Simulation summary

[DFT-r2SCAN] BaSrAsSbO6 in Cm: mean bond length between the As site and its 6 nearest neighbours = 2.205 Å
[DFT-r2SCAN] La3Y2LuSb3As3 in Cm: mean bond length between the As site and its 6 nearest neighbours = 3.026 Å
[DFT-r2SCAN] ordered ScIn0.5Al1.5As3 in Pm: mean bond length between the As site and its 6 nearest neighbours = 2.710 Å
[DFT-r2SCAN] Ba2LaAsO6 in C2/m: mean bond length between the As site and its 6 nearest neighbours = 1.856 Å
[DFT-PBEsol] BiAsTe3 in P21/m: mean bond length between the As site and its 6 nearest neighbours = 2.897 Å
[DFT-r2SCAN] ordered CaHf0.5Zr0.5As2 in P2/m: mean bond length between the As site and its 6 nearest neighbours = 2.845 Å